Within mBEEF, BeInAlSe3S (P1) is found to have an energy of mixing from BeInAlSe4 and BeInAlS4 in the I-4 structure of 3.983 meV/atom.